r2SCAN run on orthorhombic La2Rh3Si5 (space group Ibam) finished: plasma energy ħω_p along a = 2.1 eV, plasma energy ħω_p in the b direction = 2.5 eV, plasma frequency ωp along c = 3.0 eV
PBEsol with spin–orbit coupling run on tetragonal SrPd2SnSi (space group P4/nmm) finished: plasma energy ħω_p along a = 5.4 eV, plasma frequency ωp along c = 2.7 eV
PBEsol with spin–orbit coupling run on orthorhombic Ti3W (space group Cmcm) finished: plasma energy ħω_p along a = 3.6 eV, plasma energy ħω_p in the b direction = 3.8 eV, plasma frequency ωp along c = 3.5 eV
r2SCAN run on orthorhombic BaNi2P4 (space group Immm) finished: plasma frequency = 3.5 eV, root-mean-square Fermi velocity = 0.55 ×10⁶ m/s, Allen–Dynes logarithmically averaged phonon energy = 25 meV, root-mean-square phonon energy ħω_2 weighted by electron–phonon coupling = 33 meV, electron-phonon coupling constant λ times mean square phonon energy = 310 meV², energy below which phonons contribute 50% of the EPC constant λ = 32 meV
r2SCAN run on TiGe (space group Pnma) finished: plasma frequency = 2.0 eV, root-mean-square Fermi velocity = 0.36 ×10⁶ m/s, total DOS at the Fermi level (both spins) = 0.18 per eV per atom, λ = 0.11, electron–phonon transport coupling constant λtr = 0.11, phonon energy ħω where cumulative λtr(ω) reaches λtr/2 = 24 meV
PBEsol with spin–orbit coupling run on tetragonal Ta5Se2 (space group I4/mmm) finished: plasma energy ħω_p along a = 4.1 eV, plasma frequency ωp along c = 2.2 eV
r2SCAN run on orthorhombic Ti4BN2 (space group Cmcm) finished: plasma energy ħω_p along a = 3.4 eV, plasma energy ħω_p in the b direction = 2.7 eV, plasma frequency ωp along c = 2.5 eV
r2SCAN run on hexagonal YPdAl (space group P-62m) finished: plasma energy ħω_p along a = 3.5 eV, plasma frequency ωp along c = 5.5 eV
PBEsol with spin–orbit coupling run on Sc3Zr3IrTe2 (space group P-62m) finished: plasma frequency = 2.8 eV, root-mean-square Fermi velocity = 0.29 ×10⁶ m/s, total DOS at the Fermi level (both spins) = 0.74 per eV per atom, λ = 0.48, electron–phonon transport coupling constant λtr = 0.62, phonon energy ħω where cumulative λtr(ω) reaches λtr/2 = 13 meV
r2SCAN run on La7Ni3 (space group P63mc) finished: plasma frequency = 1.8 eV, root-mean-square Fermi velocity = 0.20 ×10⁶ m/s, Allen–Dynes logarithmically averaged phonon energy = 6.2 meV, root-mean-square phonon energy ħω_2 weighted by electron–phonon coupling = 7.9 meV, electron-phonon coupling constant λ times mean square phonon energy = 74 meV², energy below which phonons contribute 50% of the EPC constant λ = 6.6 meV
PBEsol with spin–orbit coupling run on tetragonal InBi (space group P4/nmm) finished: plasma frequency = 1.8 eV, root-mean-square Fermi velocity = 0.50 ×10⁶ m/s, total DOS at the Fermi level (both spins) = 0.15 per eV per atom, λ = 0.24, electron–phonon transport coupling constant λtr = 0.24, phonon energy ħω where cumulative λtr(ω) reaches λtr/2 = 5.3 meV
r2SCAN run on tetragonal PtZn3 (space group I4/mmm) finished: plasma frequency = 6.8 eV, root-mean-square Fermi velocity = 1.07 ×10⁶ m/s, total DOS at the Fermi level (both spins) = 0.21 per eV per atom, λ = 0.37, electron–phonon transport coupling constant λtr = 0.41, phonon energy ħω where cumulative λtr(ω) reaches λtr/2 = 9.5 meV
r2SCAN run on Heusler Rh2CuSn (space group Fm-3m) finished: plasma frequency = 5.1 eV, root-mean-square Fermi velocity = 0.60 ×10⁶ m/s, Allen–Dynes logarithmically averaged phonon energy = 13 meV, root-mean-square phonon energy ħω_2 weighted by electron–phonon coupling = 17 meV, electron-phonon coupling constant λ times mean square phonon energy = 29 meV², energy below which phonons contribute 50% of the EPC constant λ = 15 meV
r2SCAN run on hexagonal Ho3Rh9Sn3Si2 (space group P-62m) finished: plasma energy ħω_p along a = 1.3 eV, plasma frequency ωp along c = 3.7 eV
PBEsol run on tetragonal Zr3As (space group P42/n) finished: plasma energy ħω_p along a = 1.5 eV, plasma frequency ωp along c = 1.7 eV
r2SCAN run on orthorhombic Nb8Ge (space group Fmmm) finished: plasma frequency = 3.6 eV, root-mean-square Fermi velocity = 0.34 ×10⁶ m/s, total DOS at the Fermi level (both spins) = 0.76 per eV per atom, λ = 0.83, electron–phonon transport coupling constant λtr = 0.82, phonon energy ħω where cumulative λtr(ω) reaches λtr/2 = 15 meV
r2SCAN run on orthorhombic Sr2CuGe3 (space group Fmmm) finished: plasma frequency = 1.7 eV, root-mean-square Fermi velocity = 0.48 ×10⁶ m/s, Allen–Dynes logarithmically averaged phonon energy = 14 meV, root-mean-square phonon energy ħω_2 weighted by electron–phonon coupling = 16 meV, electron-phonon coupling constant λ times mean square phonon energy = 34 meV², energy below which phonons contribute 50% of the EPC constant λ = 13 meV
r2SCAN run on tetragonal YAg2Si2 (space group I4/mmm) finished: plasma frequency = 4.4 eV, root-mean-square Fermi velocity = 0.86 ×10⁶ m/s, total DOS at the Fermi level (both spins) = 0.19 per eV per atom, λ = 0.20, electron–phonon transport coupling constant λtr = 0.21, phonon energy ħω where cumulative λtr(ω) reaches λtr/2 = 15 meV
r2SCAN run on Y2VRu3 (space group P63/mmc) finished: plasma frequency = 2.7 eV, root-mean-square Fermi velocity = 0.29 ×10⁶ m/s, total DOS at the Fermi level (both spins) = 0.58 per eV per atom, λ = 0.85, electron–phonon transport coupling constant λtr = 0.69, phonon energy ħω where cumulative λtr(ω) reaches λtr/2 = 13 meV
PBEsol run on tetragonal Fe3Co4Al (space group P4/mmm) finished: plasma frequency of the majority-spin carriers = 5.0 eV, majority-spin density of states at the Fermi level = 0.18 per eV per atom, λ (majority spin) = 0.11, λtr (majority spin) = 0.11, plasma frequency of the minority-spin carriers = 2.1 eV, density of states at the Fermi energy in the minority spin channel = 0.31 per eV per atom
r2SCAN run on cubic YRu4P12 (space group Im-3) finished: plasma frequency = 1.6 eV, root-mean-square Fermi velocity = 0.22 ×10⁶ m/s, total DOS at the Fermi level (both spins) = 0.32 per eV per atom, λ = 0.64, electron–phonon transport coupling constant λtr = 0.69, phonon energy ħω where cumulative λtr(ω) reaches λtr/2 = 22 meV
r2SCAN run on orthorhombic YCoAl2 (space group Cmcm) finished: plasma frequency = 3.7 eV, root-mean-square Fermi velocity = 0.35 ×10⁶ m/s, total DOS at the Fermi level (both spins) = 0.75 per eV per atom, λ = 0.44, electron–phonon transport coupling constant λtr = 0.45, phonon energy ħω where cumulative λtr(ω) reaches λtr/2 = 19 meV
r2SCAN run on YMgAg (space group P-62m) finished: plasma energy ħω_p along a = 3.3 eV, plasma frequency ωp along c = 4.8 eV
PBEsol with spin–orbit coupling run on orthorhombic AuSn (space group Pnma) finished: plasma energy ħω_p along a = 6.8 eV, plasma energy ħω_p in the b direction = 7.1 eV, plasma frequency ωp along c = 7.2 eV
r2SCAN run on Sr2Rh4ZnAs3 (space group P-4m2) finished: plasma frequency = 3.6 eV, root-mean-square Fermi velocity = 0.42 ×10⁶ m/s, Allen–Dynes logarithmically averaged phonon energy = 12 meV, root-mean-square phonon energy ħω_2 weighted by electron–phonon coupling = 15 meV, electron-phonon coupling constant λ times mean square phonon energy = 140 meV², energy below which phonons contribute 50% of the EPC constant λ = 12 meV
PBEsol with spin–orbit coupling run on hexagonal YPdSn (space group P-62m) finished: plasma frequency = 2.9 eV, root-mean-square Fermi velocity = 0.43 ×10⁶ m/s, Allen–Dynes logarithmically averaged phonon energy = 11 meV, root-mean-square phonon energy ħω_2 weighted by electron–phonon coupling = 14 meV, electron-phonon coupling constant λ times mean square phonon energy = 40 meV², energy below which phonons contribute 50% of the EPC constant λ = 12 meV
r2SCAN run on orthorhombic Nb3SiC (space group Cmcm) finished: plasma frequency = 3.6 eV, root-mean-square Fermi velocity = 0.41 ×10⁶ m/s, Allen–Dynes logarithmically averaged phonon energy = 25 meV, root-mean-square phonon energy ħω_2 weighted by electron–phonon coupling = 34 meV, electron-phonon coupling constant λ times mean square phonon energy = 530 meV², energy below which phonons contribute 50% of the EPC constant λ = 23 meV
r2SCAN run on Zr3ZnO (space group Cmcm) finished: plasma energy ħω_p along a = 5.0 eV, plasma energy ħω_p in the b direction = 1.9 eV, plasma frequency ωp along c = 2.7 eV
PBEsol run on hexagonal Mn5Ge3 (space group P63/mcm) finished: plasma frequency of the majority-spin carriers = 1.9 eV, majority-spin density of states at the Fermi level = 0.26 per eV per atom, λ (majority spin) = 0.40, λtr (majority spin) = 0.40, plasma frequency of the minority-spin carriers = 1.4 eV, density of states at the Fermi energy in the minority spin channel = 0.52 per eV per atom
r2SCAN run on orthorhombic TiP2 (space group Pnma) finished: plasma frequency = 2.2 eV, root-mean-square Fermi velocity = 0.37 ×10⁶ m/s, total DOS at the Fermi level (both spins) = 0.19 per eV per atom, λ = 0.23, electron–phonon transport coupling constant λtr = 0.24, phonon energy ħω where cumulative λtr(ω) reaches λtr/2 = 32 meV
r2SCAN run on hexagonal YPdIn (space group P-62m) finished: plasma frequency = 3.8 eV, root-mean-square Fermi velocity = 0.36 ×10⁶ m/s, total DOS at the Fermi level (both spins) = 0.91 per eV per atom, λ = 0.75, electron–phonon transport coupling constant λtr = 0.73, phonon energy ħω where cumulative λtr(ω) reaches λtr/2 = 13 meV
r2SCAN run on hexagonal Zr2CSb (space group P63/mmc) finished: plasma energy ħω_p along a = 5.1 eV, plasma frequency ωp along c = 4.2 eV